crystal & symmetry & case & functional & result \\
\hline
tetragonal LuBiK₂F₈ & P4/mmm & - & SevenNet-0 (machine-learned potential) & second-order elastic constant C44 19.46 GPa; VRH Poisson's ratio 0.293; isotropic aggregate V_P 4.279 km s⁻¹; shear sound speed (polycrystalline) 2.315 km s⁻¹; Θ_D (elastic) 306.4 K \\
tetragonal Hf₄FeCu₃ & P4/mmm & - & SevenNet-0 (machine-learned potential) & second-order elastic constant C44 32.73 GPa; VRH Poisson's ratio 0.407; isotropic aggregate V_P 3.643 km s⁻¹; shear sound speed (polycrystalline) 1.442 km s⁻¹; Θ_D (elastic) 191.0 K \\
BaTa2As2O11 & R-3m & - & SevenNet-l3i5 (machine-learned potential) & second-order elastic constant C44 42.09 GPa; VRH Poisson's ratio 0.253; isotropic aggregate V_P 4.966 km s⁻¹; shear sound speed (polycrystalline) 2.854 km s⁻¹; Θ_D (elastic) 372.6 K \\
trigonal Ga₄Al₂PSb₅ & P3m1 & - & DFT (PBEsol) & second-order elastic constant C44 25.39 GPa; VRH Poisson's ratio 0.266; empirical-model Hv 4.712 GPa; isotropic aggregate V_P 4.447 km s⁻¹; shear sound speed (polycrystalline) 2.512 km s⁻¹; Θ_D (elastic) 276.5 K \\
rhombohedral ZnMn₂GeO₆ & R3 & - & PET-OMat-S (machine-learned potential) & second-order elastic constant C44 42.72 GPa; VRH Poisson's ratio 0.307; isotropic aggregate V_P 6.433 km s⁻¹; shear sound speed (polycrystalline) 3.395 km s⁻¹; Θ_D (elastic) 514.2 K \\
tetragonal Cd₄HgO₅ & I4/m & - & SevenNet-0 (machine-learned potential) & second-order elastic constant C44 42.47 GPa; VRH Poisson's ratio 0.368; isotropic aggregate V_P 4.521 km s⁻¹; shear sound speed (polycrystalline) 2.063 km s⁻¹; Θ_D (elastic) 287.6 K \\
trigonal Cd₄HgZnS₆ & P3m1 & fixed Cd₄HgZnSe₆ cell & PET-OMAD-S (machine-learned potential) & second-order elastic constant C44 17.91 GPa; VRH Poisson's ratio 0.255; isotropic aggregate V_P 3.550 km s⁻¹; shear sound speed (polycrystalline) 2.037 km s⁻¹; Θ_D (elastic) 223.8 K \\
tetragonal Li₃CdSc₈Ni₄ & I4/mmm & - & PET-OMat-S (machine-learned potential) & second-order elastic constant C44 37.04 GPa; VRH Poisson's ratio 0.260; isotropic aggregate V_P 4.933 km s⁻¹; shear sound speed (polycrystalline) 2.811 km s⁻¹; Θ_D (elastic) 349.8 K \\